Calculated properties

Formula; Space group; Case; Functional; Remark; Result; measured
BeHg2Te3; P3m1; -; PBEsol; -; min. optical phonon freq. at Γ (imag. as negative) 19.50 cm^-1; -
Y3Fe2In; P4/mmm; -; PBEsol; -; min. optical phonon freq. at Γ (imag. as negative) 58.33 cm^-1; -
Fe2Pd3Au; P4/mmm; -; HSE06; doubtful: the run may have ended in a false, metastable or unconverged electronic or spin state; min. optical phonon freq. at Γ (imag. as negative) -188.4 cm^-1; -
wurtzite cadmium telluride; P63mc; -1% uniaxial deformation along [0001]; LDA; -; min. optical phonon freq. at Γ (imag. as negative) 25.66 cm^-1; -
TiRuCN; R-3m; -; PBEsol; -; min. optical phonon freq. at Γ (imag. as negative) -307.0 cm^-1; -
MgCd2WO6; R3; pressure: 10 GPa; PBEsol; -; "min. optical phonon freq. at Γ (imag. as negative) 35.02 cm^-1; mean electronic dielectric constant ε_∞ 5.584; long-wavelength index of refraction (isotropic average) 2.363; double refraction (n_e − n_o) -0.043"; -
Al5P2AsN2; I-4m2; -; PBEsol; -; "min. optical phonon freq. at Γ (imag. as negative) 74.38 cm^-1; mean electronic dielectric constant ε_∞ 8.338; long-wavelength index of refraction (isotropic average) 2.888"; -
ZrMo2SiC4; P3m1; (10-10) biaxial strain, ε = +1%; r2SCAN; -; min. optical phonon freq. at Γ (imag. as negative) 83.85 cm^-1; -
Pb2CuO4; I4/mmm; -; PBEsol; -; min. optical phonon freq. at Γ (imag. as negative) -55.16 cm^-1; -
CaAl2Se4; I-4; -; r2SCAN; -; "min. optical phonon freq. at Γ (imag. as negative) 76.53 cm^-1; mean electronic dielectric constant ε_∞ 5.005; long-wavelength index of refraction (isotropic average) 2.237; double refraction (n_e − n_o) -0.066"; -
Sc2Hf3N4; P-3m1; -; PBEsol; -; "min. optical phonon freq. at Γ (imag. as negative) 65.27 cm^-1; phonon-limited in-plane resistivity ρ_ab at 300 K 77.78 micro-ohm cm; c-axis ρ_e-ph at 300 K 70.38 micro-ohm cm; EPC constant λ 0.633; electron mean free path λ (300 K) 3.663 nm"; -
tetragonal BaO2; I4/mmm; +2.4% shear strain between [001] and [110]; r2SCAN; -; "min. optical phonon freq. at Γ (imag. as negative) 168.5 cm^-1; mean electronic dielectric constant ε_∞ 3.359; long-wavelength index of refraction (isotropic average) 1.833"; unstrained BaO2 (I4/mmm): refractive index 1.775 (at 589 nm, middle principal value)